Relaxed structures from a DFT study of the reaction O-H* + SiH3Cl → O-SiH3* + HCl (first ligand exchange) on α-cristobalite SiO2(101) with 4.9 single silanols per nm²

They can include metastable forms, forms that only their symmetry keeps from distorting, and reference structures, such as a clean host or a free molecule. Many lattices were held, and may come from another functional. Learned potentials proposed many of the starting structures, and made any amorphous part.

A slab (18 H, 64 O and 33 Si atoms), relaxed in r2SCAN+rVV10 with the first 40 atoms held:
115
Lattice="12.8567 0 0 -2.0524 12.6918 0 0 0 25" pbc="T T F"
H 7.08 2.814 6
H 3.353 5.987 6
H -0.375 9.16 6
H 8.755 12.333 6
H 1.73 0.184 6.474
H 10.859 3.357 6.474
H 7.132 6.53 6.474
H 3.405 9.703 6.474
O 5.86 1.102 7.332
O 2.133 4.275 7.332
O 11.262 7.448 7.332
O 7.535 10.621 7.332
Si 6.589 2.542 7.355
Si 2.862 5.715 7.355
Si -0.866 8.888 7.355
Si 8.264 12.061 7.355
Si 2.254 0.295 7.843
O 9.267 0.518 7.774
Si 11.383 3.467 7.843
O 5.539 3.691 7.774
Si 7.656 6.64 7.843
O 1.812 6.864 7.774
Si 3.929 9.813 7.843
O 10.941 10.037 7.774
O 0 2.816 7.898
O 9.129 5.989 7.898
O 5.402 9.162 7.898
O 1.675 12.335 7.898
Si 5.232 0.017 8.345
O 2.383 1.84 8.29
Si 1.505 3.19 8.345
O 11.512 5.013 8.29
Si 10.634 6.363 8.345
O 7.785 8.186 8.29
Si 6.907 9.536 8.345
O 4.058 11.358 8.29
O 7.806 2.577 8.414
O 4.078 5.75 8.414
O 0.351 8.923 8.414
O 9.481 12.096 8.414
Si 10.775 11.238 8.849
Si 9.108 1.719 8.853
O 10.409 2.676 8.864
Si 5.38 4.894 8.852
O 6.682 5.849 8.865
Si 1.65 8.065 8.853
O 2.954 9.02 8.867
O -0.772 12.187 8.869
O 5.247 0.628 9.843
O 1.534 3.828 9.825
O 10.672 7.013 9.819
O 6.927 10.179 9.823
O 10.525 10.662 10.336
O 8.932 1.148 10.353
O 5.195 4.326 10.355
O 1.45 7.489 10.351
O 0.129 2.112 11.233
O 9.227 5.32 11.204
O 5.473 8.51 11.226
Si 4.617 0.387 11.31
Si 0.874 3.55 11.266
Si 10 6.743 11.254
Si 6.263 9.925 11.267
O 1.76 11.67 11.3
O -0.168 4.736 11.61
O 8.968 7.933 11.596
O 5.25 11.129 11.621
O 3.609 1.605 11.654
Si 9.42 1.357 11.885
Si 5.688 4.542 11.885
Si 1.93 7.673 11.887
Si 11.042 10.824 11.859
O -0.346 10.168 11.993
O 10.892 0.739 12.123
O 7.16 3.929 12.124
O 3.409 7.073 12.106
O 9.543 2.923 12.266
O 5.799 6.106 12.273
O 2.028 9.232 12.304
O -1.655 12.378 12.278
O 5.781 0.397 12.431
Si 12.445 1.083 12.374
O 2.037 3.589 12.39
Si 8.709 4.3 12.36
O 11.16 6.755 12.382
Si 4.947 7.476 12.366
O 7.43 9.926 12.387
Si 1.167 10.596 12.356
Si -0.388 5.875 12.744
Si 8.738 9.05 12.75
O 8.366 0.589 12.832
Si 3.373 2.761 12.766
O 4.644 3.756 12.839
O 0.894 6.858 12.828
O 10.018 10.04 12.836
Si 5.071 12.246 12.789
O -0.18 1.774 13.833
O 8.935 5.015 13.81
O 5.122 8.18 13.826
O 1.269 11.262 13.821
H 0.724 1.736 14.177
O 3.012 2.118 14.219
H 9.838 4.962 14.16
O -0.753 5.168 14.166
H 6.022 8.192 14.182
O 8.397 8.317 14.162
O 4.927 11.551 14.241
H -0.371 4.3 14.34
H 8.706 7.409 14.274
H 4.785 10.598 14.266
H 3.665 1.562 14.655
H -0.818 11.146 15.289
Si 0.662 11.201 15.343
H 1.09 12.438 16.038
H 1.192 10.02 16.06

A slab (18 H, 64 O and 33 Si atoms), relaxed in r2SCAN+rVV10 with the first 40 atoms held:
115
Lattice="12.8567 0 0 -2.0524 12.6918 0 0 0 25" pbc="T T F"
H 7.08 2.814 6
H 3.353 5.987 6
H -0.375 9.16 6
H 8.755 12.333 6
H 1.73 0.184 6.474
H 10.859 3.357 6.474
H 7.132 6.53 6.474
H 3.405 9.703 6.474
O 5.86 1.102 7.332
O 2.133 4.275 7.332
O 11.262 7.448 7.332
O 7.535 10.621 7.332
Si 6.589 2.542 7.355
Si 2.862 5.715 7.355
Si -0.866 8.888 7.355
Si 8.264 12.061 7.355
Si 2.254 0.294 7.843
O 9.266 0.518 7.774
Si 11.383 3.467 7.843
O 5.539 3.691 7.774
Si 7.656 6.64 7.843
O 1.812 6.864 7.774
Si 3.929 9.813 7.843
O 10.942 10.037 7.774
O 0 2.816 7.898
O 9.129 5.989 7.898
O 5.402 9.162 7.898
O 1.675 12.335 7.898
Si 5.232 0.017 8.345
O 2.383 1.84 8.29
Si 1.505 3.19 8.345
O 11.512 5.013 8.29
Si 10.634 6.363 8.345
O 7.785 8.186 8.29
Si 6.907 9.536 8.345
O 4.058 11.358 8.29
O 7.806 2.577 8.414
O 4.078 5.75 8.414
O 0.351 8.923 8.414
O 9.48 12.096 8.414
Si 10.775 11.238 8.85
Si 9.108 1.719 8.854
O 10.409 2.676 8.865
Si 5.38 4.894 8.853
O 6.682 5.849 8.866
Si 1.651 8.066 8.855
O 2.954 9.021 8.867
O -0.773 12.188 8.869
O 5.244 0.629 9.843
O 1.532 3.824 9.828
O 10.667 7.012 9.82
O 6.935 10.183 9.82
O 10.527 10.66 10.337
O 8.926 1.147 10.353
O 5.196 4.329 10.356
O 1.459 7.495 10.356
O 0.103 2.127 11.239
O 9.219 5.325 11.212
O 5.465 8.518 11.215
Si 4.6 0.396 11.304
Si 0.865 3.557 11.269
Si 9.992 6.748 11.255
Si 6.258 9.932 11.256
O 1.734 11.685 11.294
O 3.603 1.622 11.648
O -0.166 4.755 11.606
O 8.961 7.942 11.592
O 5.245 11.14 11.594
Si 9.405 1.355 11.888
Si 5.681 4.55 11.887
Si 1.929 7.688 11.895
Si 11.038 10.831 11.862
O -0.351 10.181 12.007
O 10.876 0.738 12.132
O 7.15 3.935 12.135
O 3.409 7.093 12.132
O 9.527 2.921 12.267
O 5.796 6.116 12.268
O 2.027 9.249 12.306
O -1.669 12.388 12.27
O 5.76 0.398 12.432
Si 12.428 1.09 12.377
O 2.022 3.588 12.4
Si 8.701 4.302 12.367
O 11.152 6.765 12.384
Si 4.952 7.489 12.366
O 7.418 9.936 12.384
Si 1.162 10.611 12.364
Si -0.392 5.889 12.743
Si 8.728 9.06 12.744
O 8.348 0.583 12.83
Si 3.366 2.768 12.77
O 4.63 3.773 12.839
O 0.887 6.876 12.832
O 10.007 10.048 12.835
Si 5.051 12.242 12.771
O -0.197 1.772 13.84
O 8.933 5.011 13.819
O 5.165 8.203 13.819
O 1.256 11.276 13.825
H 0.703 1.717 14.19
O 3.025 2.118 14.224
H 9.839 4.963 14.16
O -0.758 5.18 14.164
H 6.071 8.179 14.164
O 8.37 8.328 14.154
H 4.923 10.551 14.229
O 4.858 11.514 14.204
H -0.359 4.322 14.35
H 8.708 7.434 14.287
H 3.681 1.551 14.644
Si 1.705 11.282 15.395
H 2.662 10.193 15.683
H 2.327 12.598 15.689
H 0.496 11.132 16.235

A slab (18 H, 64 O and 33 Si atoms), relaxed in r2SCAN+rVV10 with the first 40 atoms held:
115
Lattice="12.8567 0 0 -2.0524 12.6918 0 0 0 25" pbc="T T F"
H 7.08 2.814 6
H 3.353 5.987 6
H -0.375 9.16 6
H 8.755 12.333 6
H 1.73 0.184 6.474
H 10.859 3.357 6.474
H 7.132 6.53 6.474
H 3.405 9.703 6.474
O 5.86 1.102 7.332
O 2.133 4.275 7.332
O 11.262 7.448 7.332
O 7.535 10.621 7.332
Si 6.589 2.542 7.355
Si 2.862 5.715 7.355
Si -0.866 8.888 7.355
Si 8.264 12.061 7.355
Si 2.254 0.294 7.843
O 9.266 0.518 7.774
Si 11.383 3.467 7.843
O 5.539 3.691 7.774
Si 7.656 6.64 7.843
O 1.812 6.864 7.774
Si 3.929 9.813 7.843
O 10.942 10.037 7.774
O 0 2.816 7.898
O 9.129 5.989 7.898
O 5.402 9.162 7.898
O 1.675 12.335 7.898
Si 5.232 0.017 8.345
O 2.383 1.84 8.29
Si 1.505 3.19 8.345
O 11.512 5.013 8.29
Si 10.634 6.363 8.345
O 7.785 8.186 8.29
Si 6.907 9.536 8.345
O 4.058 11.358 8.29
O 7.806 2.577 8.414
O 4.078 5.75 8.414
O 0.351 8.923 8.414
O 9.48 12.096 8.414
Si 10.778 11.239 8.846
Si 9.108 1.72 8.851
O 10.409 2.676 8.865
Si 5.377 4.892 8.856
O 6.68 5.847 8.867
Si 1.648 8.066 8.853
O 2.955 9.019 8.869
O -0.771 12.189 8.868
O 5.274 0.63 9.837
O 1.552 3.838 9.819
O 10.65 7.002 9.826
O 6.927 10.162 9.834
O 8.938 1.132 10.346
O 10.548 10.666 10.336
O 5.175 4.321 10.355
O 1.423 7.511 10.354
O 0.145 2.117 11.202
Si 4.643 0.368 11.294
Si 0.895 3.552 11.259
O 9.223 5.334 11.26
Si 10.008 6.75 11.285
O 5.505 8.487 11.28
Si 6.307 9.895 11.296
O 1.826 11.632 11.289
O 3.603 1.556 11.629
O -0.148 4.729 11.611
O 9.001 7.955 11.65
O 5.28 11.092 11.666
Si 11.091 10.846 11.847
Si 9.451 1.354 11.867
Si 5.678 4.493 11.888
Si 1.937 7.649 11.882
O 3.417 7.028 12.021
O -0.3 10.177 11.976
O 10.923 0.733 12.101
O 7.153 3.871 12.074
O 9.558 2.917 12.24
O -1.601 12.404 12.249
Si 12.473 1.092 12.348
O 5.782 6.049 12.313
O 5.81 0.398 12.416
O 2.059 3.569 12.384
Si 8.687 4.275 12.371
O 11.194 6.747 12.384
Si 4.944 7.423 12.374
O 2.052 9.199 12.356
O 7.471 9.911 12.412
Si 1.214 10.581 12.353
O 8.411 0.572 12.827
Si 3.37 2.698 12.755
O 4.648 3.683 12.84
Si -0.368 5.857 12.756
O 0.919 6.836 12.84
Si 8.812 9.084 12.804
O 10.076 10.092 12.843
Si 5.101 12.255 12.773
O -0.162 1.793 13.805
O 1.333 11.343 13.796
O 8.808 4.907 13.858
O 5.148 8.023 13.872
H 4.956 8.955 14.025
H 0.748 1.775 14.138
O 3.012 1.982 14.177
O -0.704 5.141 14.176
H 9.693 5.083 14.202
O 4.921 11.551 14.222
H 3.38 1.101 14.316
H -0.438 4.219 14.277
O 8.695 8.448 14.283
H 7.961 7.847 14.449
H 1.143 10.836 14.589
Si 4.629 12.073 15.757
H 7.162 0.771 15.921
H 3.17 12.028 16.017
H 5.321 11.162 16.692
